{"compound": "CuAu-type As2GaIn", "system": "arsenic-on-gallium antisite defect (AsGa), net charge +2 e, In/Ga ordering on alternate (001) planes, unlike the near-random real alloy", "method": "r²SCAN", "remark": "such values missed their lab check; one k-point can split like atoms by about 0.3 eV", "initial-state chemical shift of the arsenic 3d binding energy for one atom 0.0 Å from the centre of the defect, referenced to the perfect lattice [eV]": 2.74, "initial-state EB(defective) − EB(pristine) for As 3d, averaged over 4 atoms 2.5 Å from the defect center [eV]": 1.12}
{"compound": "t-ZrO2:Gd (P42/nmc) with 12.5% Gd on the cation sublattice and 3.12% charge-compensating V_O on the O sublattice", "system": "epitaxially strained to the (111) plane of the polar phase at -2% biaxial strain, in its own lowest-energy orientation, single Zr28Gd4O62 SQS", "method": "GGA-PBEsol", "remark": "the same calculation in r2SCAN+rVV10 missed its lab check; the tetragonal cell is distorted, and is tetragonal only on average", "mean strain-clamped static permittivity, electronic plus ionic": 39.6, "static permittivity normal to the film at fixed strain, with its fourfold axis at about 55° to the film's normal": 50.0, "minimum principal static dielectric constant (clamped, constant strain)": 27.7, "middle eigenvalue of the static dielectric tensor at fixed strain": 36.9, "largest principal low-frequency dielectric constant, clamped (fixed strain)": 54.1}